{"compound": "fluorite CaF₂", "system": "Oᵢ defect", "method": "HSE06 hybrid DFT", "remark": "the guest may have taken a host atom's site", "distance between O and its nearest neighbor F in the -1 charge state [Å]": 2.15, "distance between O and its nearest neighbor Ca in the -2 charge state [Å]": 2.15}